DFT results

Q: What does HSE06 give for Rb₃NpSb₃Se₈ in R-3m, No. 166?
A: The theoretical band gap is 1.44 eV.

Task: estimate the HSE06 result for MgHgSn₂As₄ (magnesium mercury tin arsenide) in I-4, No. 82.
Answer: theoretical band gap 0.45 eV

Q: What does r²SCAN give for HfNbSn in I4mm?
A: The theoretical band gap is 0.00 eV.

Q: What does r²SCAN give for intermetallic TaAl₂ in Pnma, No. 62?
A: The theoretical band gap is 0.00 eV.

Task: estimate the HSE06 result for Cr(OH)F in P2₁2₁2₁, No. 19.
Answer: theoretical band gap 3.71 eV

Task: estimate the r²SCAN result for Sc₂Co₃Si (scandium cobalt silicide) in P6₃/mmc, No. 194.
Answer: theoretical band gap 0.00 eV

Task: estimate the HSE06 result for NaCaHCl₂ in P4/nmm, No. 129.
Answer: theoretical band gap 5.28 eV

Task: estimate the HSE06 result for BiMoO₄Cl in C2/m, No. 12.
Answer: theoretical band gap 4.33 eV

Q: What does HSE06 give for Ba6Se3SBr2 in C2/m?
A: The theoretical band gap is 0.00 eV.

Q: What does r²SCAN give for Cr₂Mn₄Zn₃C₃ (chromium manganese zinc carbide) in C2/c, No. 15?
A: The theoretical band gap is 0.00 eV.

Task: estimate the HSE06 result for Na₂HfSi₂O₇ in P-1, No. 2.
Answer: theoretical band gap 6.48 eV

Q: What does HSE06 give for RbNiUS₃ (rubidium nickel uranium sulfide) in Cmcm, No. 63?
A: The theoretical band gap is 1.82 eV.

Task: estimate the HSE06 result for intermetallic Au₂Al₂Sn in I4/mmm, No. 139.
Answer: theoretical band gap 0.00 eV

Task: estimate the HSE06 result for Rb₃VF₆ (rubidium vanadium fluoride) in P-1, No. 2.
Answer: theoretical band gap 3.71 eV

Task: estimate the HSE06 result for NaUICl₄ in C2/m, No. 12.
Answer: theoretical band gap 3.00 eV

Task: estimate the HSE06 result for RbSi₂BO₆ in P2₁2₁2₁, No. 19.
Answer: theoretical band gap 7.23 eV